{"compound": "Fe6PtGe", "space_group": "P4/mmm", "method": "LDA", "N(E) within ~0.2 eV of E_F [states/eV per atom]": 1.058, "electron spin polarization in an energy window around E_F [%]": -8.02, "maximum site-projected spin moment [μ_B]": 2.171}
{"compound": "rhombohedral S", "space_group": "R-3", "system": "at 0.5 GPa", "method": "LDA", "hole effective mass m_h* harmonically averaged over directions [m_0]": 1.221}
{"compound": "rhombohedral perovskite LaCuO3", "system": "(0001) biaxial strain, ε = -0.5%", "method": "vdW-DF-cx", "theoretical E_gap [eV]": 0.00}
{"compound": "TiCoPtZn", "space_group": "No. 119", "method": "PBEsol", "lattice parameter a [Å]": 4.232, "c-axis length [Å]": 5.969, "density ρ [g/cc]": 11.41, "average distance from each atom to its closest neighbor [Å]": 2.589}
{"compound": "CsIF6", "space_group": "No. 148", "method": "PBEsol", "atomic volume [Å³/atom]": 19.1}
{"compound": "IrWO4", "space_group": "I41md", "method": "r2SCAN+rVV10", "theoretical E_gap [eV]": 0.00}
{"compound": "CsLaS2", "space_group": "No. 194", "method": "PBEsol", "Hill-averaged shear modulus G_H [GPa]": 21.07, "Young's modulus (Voigt–Reuss–Hill average) [GPa]": 53.76, "c11 [GPa]": 71.00, "c12 [GPa]": 27.34, "c13 [GPa]": 24.14}
{"compound": "CoNi3Si8", "space_group": "No. 65", "system": "(010) biaxial strain, ε = +2.25%", "method": "r2SCAN", "remark": "doubtful", "strain energy [meV/atom]": 8.154}